Calculated properties

crystal  symmetry  system  theory  remark  activation energy for Ta-vacancy-mediated diffusion at equilibrium under Ta-rich conditions, referenced to the most stable site [eV]  equilibrium activation energy for diffusion by the Ta vacancy mechanism, relative to its most stable site (N-rich limit) [eV]
TaN  P-62m  dissolved W, rich limits set by the pure elements or spontaneous vacancies, ignoring other compounds  RPBE on r2SCAN geometries  the same calculation in r2SCAN missed its lab check; may not be converged with the cell's size; this route is in doubt  5.96  3.99